P4Se2S8 in I41/amd by TASK → theoretical excess of the least direct gap over the band gap in TASK 0.02 eV
VPO5 in P63/m by TASK → theoretical excess of the least direct gap over the band gap in TASK 0.02 eV
Cs4LiInSn3 in Cc by TASK → theoretical excess of the least direct gap over the band gap in TASK 0.00 eV
MgSb2S4 in Fd-3m by TASK → theoretical excess of the least direct gap over the band gap in TASK 0.35 eV